r2SCAN+rVV10 gives LuK3Cl6 (R-3, No. 148) a magnitude of CQ(Cl) of 7.59 MHz and a highest NQR transition frequency for Cl of 3.81 MHz.

r2SCAN meta-GGA gives Sn2Au2Mg2Sr (R-3m, No. 166) a modulus of elasticity in shear of 25.9 GPa, a modulus of elasticity of 67.3 GPa, a transverse contraction ratio of 0.30, a ρ of 7.62 g/cm³, a bulk modulus of 53.2 GPa and an AU of 4.0.

r2SCAN+rVV10 predicts that RbPdUS3 (Cmcm) has an electron DOS effective mass of 11 mₑ, an effective conduction band density of states (300 K) of 9.6e+20 cm⁻³, an energy separation to the next conduction band of the same spin of 0.00 eV, an effective mass (holes) of 2.3 mₑ, a mdh* of 6.2 mₑ and an effective valence band density of states (300 K) of 3.8e+20 cm⁻³.

r2SCAN+rVV10 shifted to the HSE06 gap gives ordered Mg0.25Hg0.75Cl2 (R-3m, No. 166) a photon energy at which the direct absorption coefficient reaches 1 μm⁻¹ of 3.99 eV, a calculated energy difference ΔE (absorption onset minus band gap) of 0.59 eV, a photon energy at which the direct absorption coefficient reaches 10 μm⁻¹ of 4.54 eV, an optical absorption coefficient for vertical transitions at a wavelength of 589 nm of 0.00 per μm and a photovoltaic efficiency limit of a 0.5 μm film from direct optical transitions of 0.2 %.

r2SCAN meta-GGA predicts that InAu4P10 (R3m, No. 160) has a partial DOS of Au 5d states at EF per eV and Au atom of 0.31, a partial DOS of In 5s states at EF per eV and In atom of 0.086, a partial DOS of In 5p states at EF per eV and In atom of 0.15 and a partial DOS of P 3p states at EF per eV and P atom of 0.27.

r2SCAN meta-GGA gives KBPO4F (Cc) a potassium electric field gradient (Vzz) of 0.73 ×10²¹ V/m², a potassium electric field gradient (EFG) asymmetry parameter of 0.19, a magnitude of CQ(K) of 1.06 MHz, a highest NQR transition frequency for K of 0.535 MHz, a boron electric field gradient (Vzz) of 0.29 ×10²¹ V/m² and a boron electric field gradient (EFG) asymmetry parameter of 0.06.

r2SCAN+U predicts that MgCo2F6 (R3) has an effective hole mass parallel to the ab plane of 32 mₑ.

r2SCAN+U gives KNiS2O8 (P-3, No. 147) an effective hole mass parallel to the ab plane of 3.9 mₑ and a hole mass parallel to the c-axis of 6.0 mₑ.

r2SCAN meta-GGA predicts that PdCo4Hf5 (P4/mmm, No. 123) has an average volume of hafnium atoms by Bader partitioning of 14.2 Å³, an average volume of cobalt atoms by Bader partitioning of 17.8 Å³ and an average volume of palladium atoms by Bader partitioning of 21.5 Å³.

r2SCAN+rVV10 gives LuO(NO3) (Aem2) a stiffness coefficient c44 of 27.1 GPa, a stiffness coefficient c55 of 22.4 GPa and a stiffness coefficient c66 of 31.4 GPa.

r2SCAN+rVV10 gives CuGe2Te4 (P-42m, No. 111) a CIELAB lightness of 68, an a* value of 7, a colour coordinate b* of 5 and a CIE 1976 a,b chroma of 8.

r2SCAN meta-GGA predicts that rhombohedral Sn2K2O3 has a ΔEf of -1.6 eV per atom.